Simulation summary

When iridium substituting for hafnium (IrHf) in monoclinic hafnium oxide [P2<sub>1</sub>/c] (net spin moment: 3 μB for charge +2, 2 μB for charge +1, metastable defect configuration for charge +1) is calculated with HSE06 (remark: the spin is unsure; the host also self-traps holes; such barriers missed their lab check, and real ones can be far lower), the ΔE<sub>b</sub> for hole capture, q = +1 (classical, from potential energy curves along the configuration coordinate) is 0.01 eV and the nonradiative hole capture barrier in the Marcus approximation, charge state +1 before capture is 0.00 eV.